Simulation summary

We ran r²SCAN on Al substituting for Ni at the Σ9 (221)[1-10] symmetric tilt grain boundary in CsCl-type NiAl (1.35 solute atoms per nm²) (remark: not checked against measurements; a lower structure may exist) and found that its segregation energy from the same sort of site in bulk NiAl (negative if bound) (most stable site) is -1.22 eV.